Calculated properties

Within DFT-r2SCAN, a neutral Al vacancy in V3Mn2Al2 in R-3m (28-atom cell) (remark: doubtful) is found to have a density of states within about 0.4 eV of the Fermi level of 0.620 states/eV per atom and a largest spin moment on one atom of 3.159 μB.